α-cristobalite SiO2(101) with 4.9 single silanols per nm², O atom (in C6H20HfN3O3Sn; bonded to Hf and Sn; accepting an H bond from O) of the adsorbed product of the step Sn-O-H* + Hf(NMe2)4 → Sn-O-Hf(NMe2)3* + HNMe2 (earlier: SnCl4 binds at O-H and loses Cl as HCl, then H2O replaces the grafted group's Cl with OH, releasing HCl (three times)), coverage 0.61 per nm² by r2SCAN ΔSCF on r2SCAN+rVV10 geometries (remark: its lab check passed, but had no case like this; the product may have lower forms) -> O 1s binding energy (referenced to the vacuum level of the adsorbate-free surface, calibrated to one measured line) 535.89 eV, E_B(O 1s) − E_B(substrate O 1s) -2.08 eV, initial-state term of ΔE_B(O 1s) relative to the substrate line -0.75 eV, final-state term of ΔE_B(O 1s) relative to the substrate peak -1.33 eV